Simulation summary

r2SCAN+rVV10 gives dicobalt hexacarbonyl tert-butylacetylene adsorbed on clean Pt(111) (0.94 intact molecules per nm²) (remark: the program warned about an electronic state; partly dissociated, with a bond stretched by over 18%; at best metastable, as a reacted form is lower in r2SCAN+rVV10) a Bader charge on the adsorbate (net, positive for electron loss) of -0.01 e and a work function shift upon adsorption of -0.46 eV.